First-principles data

## stannite Cu2HgGeS4 in I-42m, (001) surface
r²SCAN results
adsorption energy of whole H2O in r2SCAN: -0.42 eV

## HfZr₅N₆(131) in #12
r²SCAN results
adsorption energy of whole H2O in r2SCAN: -0.68 eV

## MgZr₃Zn₄(001) in #139
r²SCAN results
adsorption energy of whole H2O in r2SCAN: -0.84 eV

## C11b Hf₂Cu(001)
r²SCAN results
adsorption energy of whole H2O in r2SCAN: -0.81 eV

## V₅Se₄(201̄) in #12
r²SCAN results
adsorption energy of whole H2O in r2SCAN: -0.86 eV

## Nd₇Ni₅In₆Ge₃(101̄0) in #174
r²SCAN results
adsorption energy of whole H2O in r2SCAN: -0.92 eV

## LaRu₄B₄(130) in #86
r²SCAN results
adsorption energy of whole H2O in r2SCAN: -1.06 eV

## Mg₇Hg₂(112̄0) in #164
r²SCAN results
adsorption energy of whole H2O in r2SCAN: -0.65 eV

## LaCoGe₂(131) in #63
r²SCAN results
adsorption energy of whole H2O in r2SCAN: -0.77 eV

## Hf₃TiN₄(011̄8) in #166
r²SCAN results
adsorption energy of whole H2O in r2SCAN: -0.77 eV

## NiAuIn(011) in #74
r²SCAN results
adsorption energy of whole H2O in r2SCAN: -0.46 eV

## MgPtIn(101) in #62
r²SCAN results
adsorption energy of whole H2O in r2SCAN: -0.80 eV

## NpFe₄Al₈(110) in #139
r²SCAN results
adsorption energy of whole H2O in r2SCAN: -0.45 eV

## MgZrAg(001) in #129
r²SCAN results
adsorption energy of whole H2O in r2SCAN: -0.62 eV

## HfAu2 in I4/mmm, (110) surface
r²SCAN results
adsorption energy of whole H2O in r2SCAN: -1.22 eV

## Nb₅Be₂Sb(001) in #140
r²SCAN results
adsorption energy of whole H2O in r2SCAN: -0.94 eV